We ran r2SCAN+rVV10 on NbFeS5 in P21/m and found that its net magnetic moment is 0.22 μB per atom.

We ran GGA-PBEsol on RbNaSe(100) surface in P4/nmm (thickness t = 9.6 Å) and found that its ionization potential is 3.59 eV.

We ran r2SCAN+rVV10 on a free-standing 2D crystal of Ag2TcBr6 in R-3 (1-layer) and found that its formation energy is -0.52 eV per atom.

When a neutral S vacancy (V(S)) (site 2 of 5) in HfSn3S5Se3 in Pm (36-atom supercell) is calculated with r2SCAN+D3(BJ), the mean outward shift of the defect site's first shell of neighbours is 0.358 Å and the largest shift of a host atom is 0.452 Å.

We ran r2SCAN+D3(BJ) on In3TiGa5Sb9 in P1 (dopants close together) (remark: doubtful: it includes the strain energy of another functional's geometry) and found that its interaction energy of the pair (negative for attraction) is 0.003 eV.

When GaTaO4 in Pbcn is calculated with r2SCAN+D3(BJ), the hole mass (harmonic mean over directions) is 1.659 m_e.

When Mg2AgAuIn2Te6 in P1 is calculated with r²SCAN, the mean electron effective mass is 0.09 electron masses.

We ran r²SCAN on CrTi2ZrN4 in R3m and found that its elastic constant C13 is 173.2 GPa, its elastic constant C33 is 451.1 GPa, its elastic constant C44 is 198.3 GPa, its largest spin moment on one atom is 2.398 μB, its Poisson's ratio (Hill average) is 0.230 and its longitudinal speed of sound in a polycrystal is 9.096 km/s.

When a neutral Nb vacancy (V(Nb)) (site 2 of 2) in ZrNb4CrC6 in P2/m (24-atom supercell) is calculated with r2SCAN+rVV10 (remark: not the ground state), the density of states within about 0.4 eV of the Fermi level is 0.294 states/eV per atom, the spin polarisation near the Fermi level is 20.90 %, the net spin moment of the cell is 3.802 μB and the largest spin moment on one atom is 2.171 μB.

When a neutral Ti vacancy in Mg2TiRh4In in P4/mmm (32-atom cell) is calculated with vdW-DF3-opt1, the density of states within about 0.4 eV of the Fermi level is 0.418 states/eV per atom.

We ran MS0 on As substituting for S in MgCu2SiS2Se2 in C2 (1 in 8) (remark: doubtful: it includes the strain energy of another functional's geometry) and found that its substitution energy is 1.76 eV.

We ran SevenNet-l3i5 (machine-learned potential) on Cd substituting for Ga in Ca3GaO in Pm-3m (1 in 8) and found that its substitution energy is 0.44 eV.